| crystal | space group | case | method | remark | result |
|---|---|---|---|---|---|
| oxygen interstitial in low-density a-InGaZnO₄ with a density of 4.75 g cm⁻³ | - | at a site where it rests at charge 0 as a peroxide ion, with O bonded to Zn at 2.01 Å, In at 2.25 Å, and O bonded to Ga at 1.90 Å, In at 2.27 Å, Fermi level at the conduction band minimum, against ½O2 | HSE06 | a learned potential made the glass; not checked against measurements, and a related check on crystals missed; a single hole may be bound too weakly; one site in one model; includes a lasting rearrangement of the glass; a lower form of another sort isn't counted | formation energy (charge -1) 0.10 eV |
| rutile TiO2 with 2 Al for Ti and 1 O vacancy in 16 formula units | - | lowest arrangement found, (101) film clamped to the lattice of MoO2, space group P1, the ideal rutile cell's axes | LDA | the same calculation in r2SCAN+rVV10 missed its lab check; the rutile cell can't hold a distortion that may lower it; for one orientation of the dopants; the cell is polar, so this may be a frozen ferroelectric's response; r2SCAN+rVV10 missed a lab check of how strain shifts anatase's soft mode; undoped rutile TiO2 comes out much too soft | soft-mode frequency along a 64 cm-1; soft-mode frequency along b 64 cm-1; soft-mode frequency along c 95 cm-1; soft-mode share of the ionic permittivity along a 0.51; soft-mode share of the ionic permittivity along b 0.50; soft-mode share of the ionic permittivity along c 0.33 |
| gaseous C2F5CH2OH⁻ | - | doublet, in loosely held pieces, anion of: 2,2,3,3,3-pentafluoro-1-propanol | ωB97X-D3(BJ) | - | least positive Hirshfeld charge on one F atom -0.49 e; most positive Hirshfeld charge on one F atom -0.07 e; lowest Hirshfeld spin population on one F atom 0.01; highest Hirshfeld spin population on one F atom 0.11 |
| Si(100)-(2×1):F with one F on each dimer atom | - | etch step F2(g) → F (on a further Si) + F (on its neighbour Si and the site's own Ge), with the surface's Si-Ge (the named bond) parted (the first reaction of F2 near the Ge-Si back bond of (*Si)2(*SiF)GeF; Ge in place of the reacting Si atom), periodic surface cell, 1.18 nm² in area | rev-vdW-DF2//r2SCAN+rVV10 | not checked against measurements | adsorption energy before reaction (negative if bound) -0.13 eV; reaction energy (from the separated reactants to the product) -5.36 eV |
| O diffusion into the Al/Sc-terminated Al₃Sc(111) surface | - | starting at the energetically preferred surface site and ending at the preferred site in the first 2.15 Å below the surface, 1.1 O atoms/nm² | rev-vdW-DF2 | not checked against measurements | overall barrier (without zero-point energy) 1.47 eV; zero-point correction to the barrier -0.02 eV; rate prefactor (300 °C) 7.9e+12 s⁻¹ |
| boron nitride | F-43m | 1/2[1-10](111) slip, glide-set slip | r2SCAN | - | slip vector length 2.552 Å |
| bare Ru(0001) slab | - | trimethylaluminium adsorbed on a full inhibitor layer of acetic acid (bound by AcOH → C2H3O2* + ½ H2; 7.6 per nm²), less one molecule per cell,, 1.57 nm² of surface per supercell | transition-state theory on optB88-vdW//r2SCAN+rVV10 | not checked against measurements; the inhibitors move aside, over an unknown barrier; with estimated vibrations | Arrhenius activation energy of molecular desorption (250 °C) 0.78 eV; log10 of the rate constant of molecular desorption in s⁻¹ (150 °C) 9.2; log10 of the rate constant of molecular desorption in s⁻¹ (250 °C) 11.0; log10 of the rate constant of molecular desorption in s⁻¹ (350 °C) 12.2 |
| NEt3 adsorbed on amorphous SiO2 with 2.1 OSiMe3 and 2.1 OH per nm² | - | coverage 0.69 per nm², intact | r2SCAN+rVV10 | one small patch, and a learned potential made the glass; the surface is metastable, as it has a lower form | shortest nonbonded distance from adsorbate H to surface O 2.47 Å |
| HZO | Pc | W dopant on a Hf site (WHf), total magnetic moment 0 μB for q = +2 and 1 μB for q = +1 | HISS | such values missed their lab check | relaxation energy (charge +2, from the geometry of charge +1) 1.05 eV; Huang Rhys factor (charge +2, from the geometry of charge +1) 21; effective phonon energy (charge +2, along the +2/+1 configuration coordinate) 44 meV; relaxation energy (charge +1, from the geometry of charge +2) 1.06 eV; Huang Rhys factor (charge +1, from the geometry of charge +2) 22; effective phonon energy (charge +1, along the +2/+1 configuration coordinate) 42 meV |
| aqueous deprotonation reaction [Mg(H₂PO₄)(H₂O)₅]⁺ → [Mg(HPO₄)(H₂O)₅] + H⁺ | - | ligand, in any protonation state: phosphate | r2SCAN-D4/SMD//B3LYP-D4 with no outer waters and a literature proton hydration energy | the same calculation in ωB97M-V/SMD missed its lab check; the method's mean absolute error on like measurements is 4.0 log units | pKa at 25 °C 5.2 |
| amorphous HfO₂ surface with an OH density of 6.7 nm⁻² | - | inhibitor layer of benzotriazole (bound by benzotriazole + OH* → C6H4N3* + H2O), grafting density 0.8 molecules/nm², 1.19 nm² simulation cell | r2SCAN+rVV10 | one patch of a glass that a learned potential made | mean length of the N-Hf bonds to the surface 2.32 Å; mean Bader charge of a molecule's largest adsorbed fragment -0.72 e; change in the cell's dipole moment from the uninhibited surface (positive if its positive end points outward) -0.07 e Å |
| Sr-substituted polar orthorhombic Hf₀.₅Zr₀.₅O₂ with Sr on 3.12% of cation sites and 1.56% of the O sites vacant to compensate it | - | (111) film, 0% biaxial strain, one Zr₁₆Hf₁₅SrO₆₃ SQS | r2SCAN+rVV10 | - | volume per cation site 33.76 Å³; mean polar displacement of the anions from their fluorite sites 0.281 Å; mean in-plane stress (positive if tensile) 0.0 GPa |
| the gas-phase dissociative electron attachment e⁻ + MoCpH2 → MoCpH + H⁻ | - | - | r2SCAN-D4//ωB97X-D3(BJ) | not checked against measurements; a ground state's spin is unsure | thermochemical threshold energy at 0 K 2.15 eV |
| amorphous form of Ga₂O₃ | - | O atom (bonded to 3 Ga; 3.17 Å from the defect) at interstitial H (charge +1; as a hydroxyl; nearest metals Ga at 2.4 Å, Ga at 2.6 Å, Ga at 2.6 Å, Ga at 3.1 Å and Ga at 3.4 Å) | HSE06 on r2SCAN geometries | such values missed their lab check; a learned potential made the glass; includes a lasting rearrangement of the glass | quadrupole coupling C_Q of ¹⁷O 5.26 MHz |
| 2H-phase MoTe₂ (P63/mmc) with 3.12% Ta-for-Mo substitution (dopant concentration 4.1×10²⁰ cm⁻³) | - | layered bulk, neutral dopants in a periodic supercell, undoped r2SCAN+rVV10 lattice parameters, without SOC | LAK on r2SCAN+rVV10 geometries | the same calculation in HSE06 missed its lab check | optical effective mass along c (undoped host with as many holes in rigid bands) 1.81 m_e; optical effective mass perpendicular to c (undoped host with as many holes in rigid bands) 0.965 m_e |
| gas-phase reaction TiCp(NMe2)3 + HF → TiF(NMe2)3 + CpH | - | - | r2SCAN-D4//PBE0-D3(BJ) | not checked against measurements | reaction enthalpy at 298 K -68.2 kJ/mol |
| perovskite SrZrO3 | - | (111) film at +2% biaxial strain, space group P21/c, pseudocubic axes a ≤ b ≤ c | PBEsol on r2SCAN+rVV10 geometries | this method missed its lab check | optical permittivity along a 4.68; optical permittivity along b 4.68; optical permittivity along c 4.66 |
| Y-substituted polar orthorhombic Hf₀.₅Zr₀.₅O₂ with Y on 6.25% of cation sites and 1.56% of the O sites vacant to compensate it | - | (111) thin film, in-plane biaxial strain -1%, one Hf₁₅Zr₁₅Y₂O₆₃ quasirandom supercell, homogeneous ferroelectric switching along the Pbcm path in which O²⁻ penetrates the cation planes | LDA | the same calculation in r2SCAN+rVV10 missed its lab check; real films switch at far lower fields | intrinsic coercive field from the path's steepest slope (forward) 17.6 MV/cm; intrinsic coercive field from the path's steepest slope (backward) 16.5 MV/cm |
| 0.5 ML O(3-fold hollow)/Mo(110)-(2×1) | - | surface Mo atom (bonded to H, O and 10 Mo, and to C of the adsorbate; 1.2 Å below the adsorbate-free surface's top heavy atom) beside reacted InMe3 (split into CH3In (on Mo) and 2 × CH3 (on Mo)), adsorption density 0.89 nm⁻² | RPBE ΔSCF on r2SCAN+rVV10 geometries | its lab check passed, but had no case like this; other products may be lower | core-level Mo 3d5/2 binding energy (from the Fermi level, calibrated to one measured line) 228.02 eV; core-level Mo 3d5/2 binding-energy shift (relative to the substrate's own line) 0.12 eV |
| OH-terminated disordered RuO₂ layer on Ru(0001) at 3.8 OH/nm², modelling native ruthenium oxide | - | reaction SiMe2(NMe2)2 → SiMe2(NMe2)* + NMe2* (SiMe2(NMe2)2 = bis(dimethylamino)dimethylsilane), cell footprint 1.57 nm², gas pressure set to 10 Pa | transition-state theory on rev-vdW-DF2//r2SCAN+rVV10 | this method missed its lab check on sticking probabilities; includes a change of the surface's moments; includes a rearrangement of the surface; its electronic state is in doubt; one patch of a glass that a learned potential made; with estimated vibrations | log10 of the net rate per site in s⁻¹, ignoring competing reactions (150 °C) -2.8; log10 of the net rate per site in s⁻¹, ignoring competing reactions (250 °C) -2.6; log10 of the net rate per site in s⁻¹, ignoring competing reactions (350 °C) -2.5; log10 of the net rate per site in s⁻¹, ignoring competing reactions (450 °C) -2.6 |
| amorphous In-Ga oxide (In:Ga = 1:1) | - | O atom (neighbours Ga at 1.82 Å (which has 4 O), In at 2.03 Å (6 O), In at 2.16 Å (6 O)), defect-free, quenched sample 4, 1 eV broadening, energy scale calibrated to ZnO's measured peak | LAK with a full core hole on r2SCAN geometries | such values missed their lab check; a learned potential made the glass | onset of the O K-edge absorption (where the cross-section reaches 0.25 Mb) 531.98 eV; centroid of the O K-edge absorption (over 528 to 548 eV) 538.50 eV; peak energy of the O K-edge absorption (1st of 4 peaks) 533.7 eV; peak energy of the O K-edge absorption (2nd of 4 peaks) 537.2 eV; peak energy of the O K-edge absorption (3rd of 4 peaks) 541.4 eV; peak energy of the O K-edge absorption (4th of 4 peaks) 546.5 eV |
| HfSiO4 | I41/amd | vacancy of Hf, net spin 1 μB at charge +1 and 0 μB at charge 0 | DD-r2SCAN + one-dimensional multiphonon theory with HSE06 coupling | the carrier changes its orbital on the way; from an extrapolated curve; near or past the s-wave limit, so it only shows fast capture; such values missed their lab check badly, and real capture can be far faster | direct multiphonon capture cross-section at 300 K (hole capture at charge 0) 2.5e-14 cm² |
| interstitial H at the metastable form of the coincidence interface of Al3Sc(111) with N-terminated wurtzite AlN(000-1) | - | one solute per 1.16 nm² of interface, lattice-matched at 4:13 surface cells with a 13.9° twist, mismatch strain of 3.2% and 3.2% taken up by AlN | r2SCAN | this method missed its lab check; an idealized interface, with no sites tried inside the AlN; the clean interface may be only metastable; the conductor would break within itself first; the fracture surfaces are metastable | Rice-Wang change in the work of separation per solute atom (negative if embrittling) (solute on the Al3Sc fracture surface) -0.55 eV; change in the work of separation per area (solute on the Al3Sc fracture surface) -0.08 J/m² |
| zincblende gallium arsenide | F-43m | interstitial O (Oᵢ), charge 0, C1 symmetry, local vibrational mode: the 2nd highest of 2 | RPBE at r2SCAN's lattice | - | harmonic wavenumber (64-site cell, one k-point) 421 cm-1 |
| m-phase HfO₂(001) contacted on both sides by Ti₃AlC(001) | - | C atom (bonded to 6 Ti at 2.04 to 2.16 Å; 4.0 Å from the defect's centre; 2.0 Å into the electrode from the electrode's outer plane) at a C vacancy (2.0 Å into the electrode from the electrode's outer plane) in a stack | PBEsol ΔSCF on r2SCAN geometries | atoms' shifts narrowly missed their lab check; one small model of the interface; the stack's own moments are left out | core-level C 1s binding-energy shift (relative to the same atom without the defect) 0.05 eV; initial-state part of the C 1s shift (relative to the same atom without the defect) 0.07 eV; final-state (screening) part of the C 1s shift (relative to the same atom without the defect) -0.02 eV |
| polar orthorhombic (Pca21) ZrO2 with Y on 6.25% of the cation sites and compensating vacancies on 1.56% of the O sites | - | (111) film at +1% biaxial strain, one quasi-random Zr30Y2O63 cell, single domain, axis 1 the long one and 3 along the polarization as counted from fluorite | r2SCAN | not checked against measurements | piezoelectric constant e33 -1.19 C/m²; piezoelectric constant e31 -1.91 C/m²; piezoelectric constant e32 -1.82 C/m²; piezoelectric constant e15 -0.29 C/m²; piezoelectric constant e24 0.72 C/m² |
| gas-phase reaction Mo(vinyl)F5 → MoF5 + vinyl | - | - | ωB97M(2)//PBE0-D3(BJ) | not checked against measurements | bond dissociation enthalpy at 298 K 142.5 kJ/mol |
| gas-phase dissociative electron attachment e⁻ + GaH2(OMe) → GaH2 + OCH3⁻ | - | - | ωB97M-V//ωB97X-D3(BJ) | not checked against measurements | thermochemical threshold energy at 0 K 2.48 eV |
| clean m-ZrO₂(-111) | - | C atom (in C4F4; bonded to 2 C and F) of reacted hexafluorobutadiene (split into C4F4 (on O and Zr) and 2 × F (on Zr)), adsorption density 0.75 nm⁻² | r2SCAN ΔSCF on r2SCAN+rVV10 geometries | not checked against measurements; other products may be lower | core-level C 1s binding-energy shift (relative to C bonded to 2 C and F in gaseous C4F6) -1.76 eV; initial-state part of the C 1s shift (relative to C bonded to 2 C and F in gaseous C4F6) -0.02 eV; final-state (screening) part of the C 1s shift (relative to C bonded to 2 C and F in gaseous C4F6) -1.74 eV |
| gas-phase reaction Hf(CH3O)(MeCp)2(CH3) + SiH3NHSiH3 → Hf(N(SiH3)2)(CH3O)(MeCp)2 + CH4 | - | second reactant: a molecular model of an imide bridge; surface modeled: silicon nitride | PBE0-D3(BJ)//ωB97X-D3(BJ) | not checked against measurements | reaction enthalpy at 298 K -126.5 kJ/mol |
| W(110) with a terrace Cl coverage of 0.9 nm⁻² | - | etch step *W + *Cl → WCl(g) (the W is an adatom, and takes Cl from the terrace), periodic surface cell, 1.13 nm² in area | r2SCAN+rVV10 | - | Bader charge of the reacting Cl atom at the transition state -0.64 e |
| CoPZr | Pnma | r²SCAN geometry, b < a < c setting | LAK + Boltzmann transport with a constant mean free path | the same calculation in r2SCAN missed its lab check | ordinary weak-field Hall coefficient at 295 K (negative if electron-like) (field along a) -136 ×10⁻¹⁰ m³/C; ordinary weak-field Hall coefficient at 295 K (negative if electron-like) (field along b) 25.8 ×10⁻¹⁰ m³/C; ordinary weak-field Hall coefficient at 295 K (negative if electron-like) (field along c) 90.7 ×10⁻¹⁰ m³/C; ordinary weak-field Hall coefficient at 295 K (negative if electron-like) (averaged over directions) -6.58 ×10⁻¹⁰ m³/C |